DFT results

When SiH2(NEt2)2 adsorbed on chlorinated monoclinic HfO2(-111), with 2.3 terminal Cl and 6.9 bridging Cl per nm² (coverage 0.57 per nm², intact) is calculated with ωB97M-V//r²SCAN+rVV10 (remark: not checked against measurements), the binding energy to the surface (negative if bound) is -0.81 eV. When atomic F adsorbed on Si(111), with one CH3 on each top Si atom (adsorbate loading of 0.87 per nm²) is calculated with HSE06-D3//r²SCAN+rVV10 (remark: not checked against measurements; a bond of the surface opens), the binding energy to the surface (negative if bound) is -2.69 eV and the adsorption energy with respect to 1/2 F2(g) is -1.92 eV. When SiMe2(OMe)2 adsorbed on α-cristobalite SiO2(101) with 4.9 single silanols per nm² (coverage 0.61 per nm², intact) is calculated with RPBE-D3//r²SCAN+rVV10 (remark: the same calculation in r2SCAN+rVV10 missed its lab check), the binding energy to the surface (negative if bound) is -0.93 eV. When H2O on Ge(100)-(2×1) bearing an OH–H pair on every dimer in the same-side (non-alternating) arrangement along the row (coverage 0.78 × 10¹⁴ cm⁻², molecular state) is calculated with RPBE-D3//r²SCAN+rVV10 (remark: not checked against measurements), the binding energy to the surface (negative if bound) is -0.58 eV. We ran rev-vdW-DF2//r²SCAN+rVV10 on SiH2Cl2 adsorbed on a β-Si3N4(0001) surface terminated with 6.0 OH nm⁻² and 6.0 NH nm⁻² (coverage 0.67 × 10¹⁴ cm⁻², molecular state) (remark: not checked against measurements; the surface is metastable, as it has a lower form) and found that its binding energy to the surface (negative if bound) is -0.32 eV. When NMe3 adsorbed on Ru(0001), with a quarter layer of O in hcp hollows (2×2) (coverage 0.99 × 10¹⁴ cm⁻², molecular state) is calculated with vdW-DF2 (remark: not checked against measurements), the binding energy to the surface (negative if bound) is -1.04 eV. We ran HSE06-D3//r²SCAN+rVV10 on GaEt3 adsorbed on a free monolayer of WSe2 (coverage 0.66 × 10¹⁴ cm⁻², molecular state) (remark: not checked against measurements) and found that its binding energy to the surface (negative if bound) is -1.10 eV. When TiBr4/Ir(111), clean surface (coverage 0.98 × 10¹⁴ cm⁻², molecular state) is calculated with vdW-DF2 (remark: the same calculation in r2SCAN+rVV10 missed its lab check), the binding energy to the surface (negative if bound) is -1.29 eV. When atomic S adsorbed on bare NiAl(110) (coverage 1.08 per nm²) is calculated with r²SCAN+rVV10 (remark: this method missed its lab check), the binding energy to the surface (negative if bound) is -5.09 eV. When SiMeCl3 adsorbed on hydroxylated monoclinic ZrO2(-111), with 4.5 bridging OH per nm² (coverage 0.75 per nm², intact) is calculated with rev-vdW-DF2//r²SCAN+rVV10 (remark: not checked against measurements; partly dissociated, with a bond stretched by over 18%; at best metastable, as a reacted form is lower in r2SCAN+rVV10; a bond of the surface opens), the binding energy to the surface (negative if bound) is -1.45 eV. When HI adsorbed on Mo(110) precovered with 10.7 O per nm² (1.12 nm² cell) is calculated with rev-vdW-DF2 (remark: this method missed its lab check on clean surfaces; the layer has a lower arrangement that the search missed), the ΔE_ads (negative for stable adsorption) is -0.85 eV. When Si-terminated TaSi2(10-12) slab with adsorbed cyclo[CH(SiI3)CHCHCHCH] is calculated with optB88-vdW//rev-vdW-DF2 (remark: the same calculation in rev-vdW-DF2 missed its lab check), the ΔE_ads (negative for stable adsorption) is -1.48 eV and the reaction energy of formation from gaseous HI, SiH4, CH4 and H2 is 2.23 eV. When atomic O adsorbed on bare tetragonal SrTiO3(001), TiO2-ended (adsorbate loading of 0.83 per nm²) is calculated with RPBE-D3//r²SCAN+rVV10 (remark: not checked against measurements; the real surface's reconstruction is left out), the binding energy to the surface (negative if bound) is -2.50 eV and the adsorption energy with respect to 1/2 O2(g) is 0.40 eV. We ran RPBE-D3//r²SCAN+rVV10 on HexSH adsorbed on 4H-SiC(0001), with one OH on each top Si atom (coverage 0.56 × 10¹⁴ cm⁻², molecular state) (remark: not checked against measurements; an idealized termination) and found that its binding energy to the surface (negative if bound) is -0.58 eV. When NH3 on pristine rutile-type TiO2(110) (coverage 0.87 × 10¹⁴ cm⁻², molecular state) is calculated with RPBE-D3//r²SCAN+rVV10 (remark: depends on the slab's thickness), the binding energy to the surface (negative if bound) is -1.24 eV. We ran RPBE//rev-vdW-DF2 on atomic Cl adsorbed on Si-terminated C54-TiSi2(111) (remark: the same calculation in rev-vdW-DF2 missed its lab check) and found that its ΔE_ads (negative for stable adsorption) is -2.87 eV and its formation energy w.r.t. HCl(g) + H2(g) is -0.67 eV. We ran RPBE//rev-vdW-DF2 on HCl(ads) on Cl-precovered Rh(111) with an Cl areal density of 4.0 × 10^14 cm⁻² (A = 1.01 nm²) (remark: the same calculation in rev-vdW-DF2 missed its lab check on clean surfaces; an adsorbed state may be short-lived) and found that its ΔE_ads (negative for stable adsorption) is 0.30 eV and its adsorption energy difference from the bare surface (positive if weaker) is 0.14 eV. When AlH(CH3)Cl adspecies on the Al termination of CuAl2(001) (theta phase) is calculated with RPBE//rev-vdW-DF2 (remark: the same calculation in rev-vdW-DF2 missed its lab check), the ΔE_ads (negative for stable adsorption) is -1.18 eV and the formation energy taking Al(s), CH4(g), HCl(g) and H2(g) as the reference states is -1.17 eV. When TiCl4 adsorbed on a free monolayer of MoS2 (coverage 0.72 per nm², intact) is calculated with RPA@PBEsol//r²SCAN+rVV10 (remark: not checked against measurements), the binding energy to the surface (negative if bound) is -0.39 eV. We ran RPA+rSE@PBEsol//r²SCAN+rVV10 on HfCl4 adsorbed on bare diamond(100), with symmetric dimers (2×1) (coverage 0.99 per nm², intact) (remark: not checked against measurements) and found that its binding energy to the surface (negative if bound) is -1.48 eV. We ran r²SCAN+rVV10 on MeSO3H adsorbed on amorphous Al2O3 with 7.2 OH per nm² (coverage 0.90 per nm², intact) (remark: not checked against measurements; one small patch, and a learned potential made the glass; the surface is metastable, as it has a lower form; at best metastable, as a reacted form is lower in r2SCAN+rVV10) and found that its binding energy to the surface (negative if bound) is -1.47 eV. We ran optB88-vdW//rev-vdW-DF2 on SiH3Cl adsorbed on Si-terminated NiSi2(111) precovered with 2.6 dmap per nm² (1.54 nm² cell, dmap: 1-dimethylamino-2-propoxide) (remark: the same calculation in rev-vdW-DF2 missed its lab check on clean surfaces; an adsorbed state may be short-lived) and found that its ΔE_ads (negative for stable adsorption) is -0.65 eV. We ran rev-vdW-DF2 on SiH3I adsorbed on Ni-terminated δ-Ni2Si(100) (axes b < a < c) (remark: this method missed its lab check) and found that its ΔE_ads (negative for stable adsorption) is -2.31 eV and its ΔEf (vs. SiH4(g), HI(g), H2(g)) is -2.96 eV. We ran vdW-DF2 on iPrOH adsorbed on bare W(110) (coverage 0.88 × 10¹⁴ cm⁻², molecular state) (remark: the same calculation in r2SCAN+rVV10 missed its lab check) and found that its binding energy to the surface (negative if bound) is -0.81 eV.